Simulation summary

MnFe$_2$Ni$_3$ (P4/nmm), (100) face, 5.2 Å film / PBEsol / work function 4.7 eV
TaSn$_3$S$_4$Se$_4$ (Pm), free-standing 2D crystal, 1 layer / rVV10 (remark: doubtful) / density of states within about 0.2 eV of the Fermi level 0.258 states/eV per atom
Ti6GaN, (11-20) film, about 12 Å thick (on the ordered crystal's own axes) / HSE06 / calculated band gap 0.0 eV
Ti3SiO8 (Pm), Bi substituting for Ti (site 3 of 3), 1 in 6 / PBEsol / substitution energy 7.8 eV
Ga$_4$GeSb$_2$Te (I$\bar{4}$2m) / HSE06 / calculated band gap 0.8 eV
Ba$_4$Si$_3$GeN$_8$ (P$\bar{4}$) / PBEsol / onset of strong absorption (10 per μm) 3.061 eV / reflectance at 589 nm 21.51 % / refractive index at 589 nm 2.730 / extinction coefficient at 589 nm 0.000 / refractive index at 193 nm 2.376 / extinction coefficient at 193 nm 1.622
La$_2$Ir$_5$B$_4$ (Fmmm), neutral missing B atom, 33-atom cell / r2SCAN / mean outward shift of the defect site's first shell of neighbours 0.042 Å / largest shift of a host atom 0.122 Å
NaMgSb (P4/nmm), Cd substituting for Na, 12.5% Cd / r2SCAN+D4 / calculated widest gap near the Fermi level 0.330 eV / calculated gap between filled and empty levels 0.000 eV